Ni-Mn-Ga compound Ni2MnGa [I4/mmm], (100) facet, 5.6-Å-thick slab
functional: PBEsol
γ_surf: 2.1 J m⁻²

Cd2SSe [R3m]
functional: PBE
volume per atom: 28 A^3/atom

rutile GeO2 [P4_2/mnm], (100) facet, 11.1-Å-thick slab
functional: PBE+D3
ionization potential (IP): 8.3 eV

rock-salt NaBr [Fm-3m], (110) facet, 10.6-Å-thick slab
functional: SCAN
remark: doubtful: it includes the strain energy of another functional's geometry
γ_surf: 0.3 J m⁻²
experiment: NaBr (Fm-3m): surface energy 0.178 J/m² ((001) face, extrapolated to 0 K, cleavage or contact angle)

Mo4TeS3Se4, 2D slab
functional: r²SCAN
mixing enthalpy ΔH_mix with respect to MoSSe and MoTeSe in the same 2D structure: 5.684 meV/atom

Ge9Sn2C [Cm]
functional: PBEsol
N(E) within ~0.4 eV of E_F: 0.080 states/eV per atom

phenacite-type Ge3N4, (0001) facet, 6.2-Å-thick slab
functional: PBEsol
γ_surf: 2.1 J m⁻²

AgReO4 (silver rhenium oxide) [I4_1/a], (001) facet, 8.7-Å-thick slab
functional: r²SCAN
computed direct band gap: 2.554 eV

zinc-blende HfC [F-43m], (110) facet, 5.3-Å-thick slab
functional: PBEsol
γ_surf: 2.2 J m⁻²
experiment: HfC (phase not stated): mean surface energy 1.825 J/m² (1773 K, multiphase equilibrium)

L11 CoPt, (10-10) facet, 4.7-Å-thick slab
functional: MEAM (force field)
γ_surf: 2.5 J m⁻²

Ru-Pt compound RuPt [P-6m2]
functional: vdW-DF-cx
N(E) within ~0.2 eV of E_F: 1.410 states/eV per atom
average v_F: 3.534 10⁵ m/s

Y-Al compound Y3Al2 [P4_2/mnm], (100) facet, 4.1-Å-thick slab
functional: PBE
γ_surf: 1.2 J m⁻²

Bi2Sb2Se5S, 2D slab
functional: PBE
mean nearest-neighbor separation: 2.851 Å
vertical distance between the top and bottom atoms: 6.977 Å
unit cell dimension a: 4.101 Å
lattice parameter b: 7.111 Å
mean separation ⟨d⟩ between sulfur and its 3 closest neighbors: 2.979 Å
mean separation ⟨d⟩ between selenium and its 3 closest neighbors: 2.880 Å

Nb2CN [C2/m], (100) facet, 20.0-Å-thick slab
functional: PBE
γ_surf: 1.3 J m⁻²

K4SeS4 [P-43m]
functional: PBE
ρ: 2.132 g cm⁻³
mean nearest-neighbor separation: 2.768 Å
unit cell dimension a: 6.566 Å
mean separation ⟨d⟩ between potassium and its 7 closest neighbors: 3.321 Å

Sc2AlN3 [Immm]
functional: r²SCAN
volume per atom: 10 A^3/atom

Bi2Sb2Se3Te3 [Cm], (010) facet, 8.4-Å-thick slab
functional: r2SCAN+D3(BJ)
ionization potential (IP): 5.4 eV

zinc-blende InSb [F-43m], neutral In vacancy, 32-atom cell
functional: LDA
remark: doubtful
total spin moment per cell: 0.000 μB
largest on-site spin moment: 0.000 μB

PdPTe [Cm], (010) surface, 3.6 Å film
functional: LDA
N(E) within ~0.2 eV of E_F: 0.415 states/eV per atom

ZrO2 (zirconium oxide) [P4_2/nmc], (100) facet, 5.4-Å-thick slab
functional: LDA
remark: doubtful: it includes the strain energy of another functional's geometry
γ_surf: 2.0 J m⁻²
experiment: ZrO2 (tetragonal, P42/nmc): mean surface energy 0.9 J/m² (nanostructure, surface enthalpy, nanocrystalline samples, area from XRD crystallite size, oxide melt solution calorimetry)

MgPbSeTe [R3m]
functional: GLLB-SC
remark: doubtful
effective mass of electrons: 0.26 mₑ

LiGaO2 [Pna21], (100) surface, 13.5 Å film
functional: PW91
EA: 3.7 eV

Li2ZnGe (lithium zinc germanide) [F-43m], (110) facet, 4.3-Å-thick slab
functional: LDA
remark: doubtful
N(E) within ~0.2 eV of E_F: 0.119 states/eV per atom

LaRu2Al2B [P4/mmm], Pt substituting for Ru, 1 in 8
functional: PBEsol
N(E) within ~0.4 eV of E_F: 0.398 states/eV per atom